CdAl₄As₄Se(112̄0) (R3m), 4.0 Å thick film; HSE06 hybrid DFT; E_vac − E_VBM 6.14 eV
HfZrAg(100) (I4mm), 6.4 Å thick film; TM; N(E) within ~0.2 eV of EF 1.272 states/eV per atom